First-principles data

Compound & System & Method & Remark & Energy to press the molecule through the layer, relative to the gas [eV] \\
\hline
Si2H6 adsorbed on Si-terminated TaSi2(10-12) precovered with 9.2 Cl per nm² & 1.53 nm² cell & optB88-vdW//rev-vdW-DF2 & may include a further rebuilding of the surface; the layer is metastable; a rough estimate, and no saddle & 1.26 \\
Zn(C$_{2}$H$_{5}$)$_{2}$(ads) on Ir(111) with an initial acetylacetonate coverage of 3.1 per nm² & 1.61 nm² cell, acac: acetylacetonate & rev-vdW-DF2 & the layer has a lower arrangement that the search missed; the search may have missed a lower arrangement of the layer; a rough estimate, and no saddle & 0.43 \\
Rh(C2H4)2(acac) adsorbed on Rh(111) precovered with 6.4 CH3 per nm² & 1.57 nm² cell, acac: acetylacetonate & r²SCAN+rVV10//rev-vdW-DF2 & the slab's lower magnetic state isn't used; a rough estimate, and no saddle; the path's top lies elsewhere & 0.31 \\
Ni(CH2CHCH2)2 adsorbed on Ni/Si-terminated NiSi(111) precovered with 5.2 I per nm² & 1.16 nm² cell & r²SCAN+rVV10//rev-vdW-DF2 & a rough estimate, and no saddle & 0.28 \\
WCl5 adsorbed on Si-terminated tetragonal WSi2(112) precovered with 5.6 I per nm² & 1.24 nm² cell & RPBE//rev-vdW-DF2 & the layer has a lower arrangement that the search missed; may include a further rebuilding of the surface; a rough estimate, and no saddle; the path's top lies elsewhere & 3.01 \\
MoO$_{2}$Cl$_{2}$(ads) on Cl-precovered Mo(321) with an Cl areal density of 7.2 × 10^14 cm⁻² & periodic surface cell of 1.11 square nanometres & rev-vdW-DF2 & a rough estimate, and no saddle & 0.11 \\
TiBr$_{4}$ adsorbed on the H-precovered Si-terminated C54-TiSi$_{2}$(111) surface (17.6 H/nm²) & periodic surface cell of 1.36 square nanometres & RPBE//rev-vdW-DF2 & the layer has a lower arrangement that the search missed; the search may have missed a lower arrangement of the layer; may include a further rebuilding of the surface; a rough estimate, and no saddle; the path's top lies elsewhere & 1.71 \\
H$_{2}$ on Al/Rh-terminated RhAl(110) in the presence of preadsorbed hydrogen (13.8 × 10¹⁴ atoms/cm²) & periodic surface cell of 1.01 square nanometres & r²SCAN+rVV10//rev-vdW-DF2 & a rough estimate, and no saddle & 0.12 \\
Ni(acac)2 adsorbed on Al/Ni-terminated NiAl(110) precovered with 7.3 CH3 per nm² & 1.64 nm² cell, acac: acetylacetonate & optB88-vdW//rev-vdW-DF2 & a rough estimate, and no saddle & -0.08 \\
Cu(hfac)(cod) adsorbed on Al-terminated θ-CuAl2(001) precovered with 3.8 C2H5 per nm² & 1.83 nm² cell, cod: 1,5-cyclooctadiene, hfac: hexafluoroacetylacetonate & rev-vdW-DF2 & a rough estimate, and no saddle; the path's top lies elsewhere & 0.41 \\
AlH(CH$_{3}$)$_{2}$ adsorbed on the CH$_{3}$O-precovered Al-terminated Al$_{3}$Ta(110) surface (8.6 CH$_{3}$O/nm²) & periodic surface cell of 1.4 square nanometres & optB88-vdW//rev-vdW-DF2 & the layer has a lower arrangement that the search missed; a rough estimate, and no saddle; the path's top lies elsewhere & 0.64 \\